Computed values

Task: estimate the HLE17 result for monoclinic Li<sub>3</sub>AgH<sub>4</sub>Se<sub>4</sub> (space group P2).
Answer: hole mass (harmonic mean over directions) 1.006 m_e

Q: What does r²SCAN+D4 give for NiAs-type barium oxide (space group P6<sub>3</sub>/mmc) (biaxially strained by -2% in the (10-10) plane) (remark: doubtful)?
A: The hole mass (harmonic mean over directions) is 0.960 m_e.

Task: estimate the HSE06 result for orthorhombic K<sub>4</sub>Au<sub>2</sub>PBi (space group Amm2) (remark: doubtful).
Answer: hole mass (harmonic mean over directions) 1.109 m_e

Q: What does r²SCAN-L give for rhombohedral HgWF<sub>6</sub> (space group R-3) (remark: doubtful)?
A: The hole mass (harmonic mean over directions) is 3.595 m_e.

Q: What does rev-vdW-DF2 give for monoclinic RbVOBr<sub>4</sub> (space group C2) (remark: doubtful)?
A: The hole mass (harmonic mean over directions) is 3.987 m_e.

Q: What does PBEsol give for trigonal Sr<sub>2</sub>MgH<sub>6</sub> (space group P-3m1) (uniaxial strain ∥ [11-20]: -1%) (remark: doubtful)?
A: The hole mass (harmonic mean over directions) is 0.779 m_e.

Q: What does PBEsol give for LiSbSe2 (space group R-3m)?
A: The hole mass (harmonic mean over directions) is 0.659 m_e, the shear modulus (Hill average) is 26.52 GPa, the Young's modulus (Hill average) is 66.10 GPa, the elastic constant C11 is 90.51 GPa and the elastic constant C12 is 27.06 GPa.

Task: estimate the r2SCAN result for orthorhombic LuHfNO<sub>2</sub> (space group Imma).
Answer: hole mass (harmonic mean over directions) 0.421 m_e and median energy of the optical transitions 7.206 eV

Task: estimate the rVV10 result for triclinic C<sub>6</sub>H<sub>12</sub>Te<sub>2</sub> (space group P-1).
Answer: hole mass (harmonic mean over directions) 1.798 m_e

Task: estimate the MVS result for Be2CuScTe4 (space group Aem2) (remark: doubtful).
Answer: hole mass (harmonic mean over directions) 1.073 m_e

Q: What does TASK give for NaCaPbNbO6 (space group F-43m) (remark: doubtful)?
A: The hole mass (harmonic mean over directions) is 1.463 m_e.

Task: estimate the r²SCAN+D3(BJ)-ATM result for ilmenite cadmium metastannate (remark: doubtful).
Answer: hole mass (harmonic mean over directions) 2.651 m_e